Calculated properties

* (-111)-oriented monoclinic ZrO₂ after surface hydroxylation (4.5 × 10¹⁴ OH/cm² in bridging sites), I atom (bonded to Zr of the surface; accepting 2 H bonds from O) of reacted HI (split into I (on Zr) and H (on O)), coverage 0.75 per nm²: r2SCAN ΔSCF on r2SCAN+rVV10 geometries (remark: not checked against measurements; other products may be lower) I 3d5/2 binding energy minus that of I bonded to H in gaseous HI -3.86 eV, initial-state component of the I 3d5/2 binding energy shift with respect to I bound to H in gaseous HI -1.69 eV, final-state relaxation contribution to the I 3d5/2 chemical shift from iodine bonded to hydrogen in the free HI molecule -2.17 eV
* bare TiN(100), I atom (bonded to Ti of the surface) of reacted SiI4 (split into I3Si (on Ti) and I (on Ti)), coverage 0.86 per nm²: RPBE ΔSCF on r2SCAN+rVV10 geometries (remark: not checked against measurements; other products may be lower) BE(I 3d5/2) + Φ(adsorbate-free surface) − BE(I 3d5/2, I bonded to Si in SiI₄ gas) -4.83 eV
* amorphous HfO2 with 6.7 OH per nm², I atom (bonded to Ti, and to Hf of the surface) of intact adsorbed TiI4, coverage 0.84 per nm²: HSE06 ΔSCF on r2SCAN+rVV10 geometries (remark: not checked against measurements; one small patch, and a learned potential made the glass) core-level I 3d5/2 binding-energy shift (relative to I bonded to Ti in gaseous titanium tetraiodide) -2.69 eV
* bare Rh(111), I atom (bonded to H, and to 3 Rh of the surface) of intact adsorbed HI, coverage 1.01 per nm²: RPBE ΔSCF on r2SCAN+rVV10 geometries (remark: not checked against measurements; at best metastable, as a reacted form is lower) BE(I 3d5/2) + Φ(adsorbate-free surface) − BE(I 3d5/2, I bonded to H in HI gas) -1.81 eV
* bare CoSi₂(111) slab whose topmost trilayer is Si–Co–Si, I atom (bonded to Co and Si of the surface) of reacted TiI4 (split into I3Ti (on Co and Si) and I (on Co and Si)), coverage 0.91 per nm²: PBEsol ΔSCF on r2SCAN+rVV10 geometries (remark: not checked against measurements; other products may be lower) core-level I 3d5/2 binding-energy shift (relative to I bonded to Ti in gaseous titanium tetraiodide, after adding the adsorbate-free surface's work function) -1.43 eV